Calculated properties

According to PBE0@PBE, zinc blende CdS has a calculated bandgap energy of 2.75 eV. Measurements on it find a band gap of 2.5 eV (cubic, direct).
According to r2SCAN meta-GGA, V_{Ti}^× (site 1 of 2) in Ti4Si3Ge in P2/m, no. 10 (32-atom cell) has an electronic density of states near the Fermi level (within about 0.4 eV) of 0.570 states/eV per atom.
At the PBE+D3(BJ) level, the (110) facet of c-BP (19.2 Å film) shows an ionisation energy of 5.46 eV.
At the DFT (PBE) level, a (110) film of RuFe (about 8 Å thick, with Ni for the outermost Ru) shows a spin polarization around the Fermi energy of -20.61 % and a largest atomic spin magnetic moment of 3.069 μ_B.